Within DFT (PBE), Cd6SeSTe4 in P3, no. 143 (+1.2% [1-100] uniaxial strain) is found to have an electron band mass of 0.06 m_0. Within DFT (PBEsol), Mo2SSe3 in P-6m2 is found to have an electron band mass of 0.67 m_0. cubic KCdF3 (pressurized to 3 GPa) was studied in DFT-LDA, where its electron band mass equals 0.44 m_0. ScTaO4 in I-4m2, no. 119 (+1.5% [100] uniaxial strain) was studied in AM05, where its electron band mass equals 0.46 m_0. LaTaO4 in Cmc21 (+0.5% biaxial strain in the (001) plane) was studied in DFT-LDA, where its electron band mass equals 1.12 m_0. Sc4GaAl3N8 in Pm, no. 6 (+1% [100] uniaxial strain) was studied in DFT (PBEsol) (remark: doubtful), where its electron band mass equals 0.24 m_0. Within DFT (PBE), Li2TaNbO6 in P4/m (at 20 GPa) is found to have an electron band mass of 0.46 m_0. Within r2SCAN+D4, CsS2O6 in R-3m, no. 166 is found to have an electron band mass of 0.27 m_0. Within r2SCAN meta-GGA, Mg4ZrSnO8 in P2/m, no. 10 (+4.5% biaxial strain parallel to (001)) is found to have an electron band mass of 0.41 m_0. Cd2ZnSe3 in I-4m2, no. 119 (-3% biaxial strain parallel to (001)) was studied in DFT (PBE), where its electron band mass equals 0.06 m_0. Within DFT (PBE), TiSiO4 in Cmmm, no. 65 is found to have an electron band mass of 0.83 m_0. AuCuGa2O4 in P-6m2, no. 187 was studied in DFT (PBEsol) (remark: doubtful: the gap is so narrow that the bands may be inverted), where its electron band mass equals 0.43 m_0.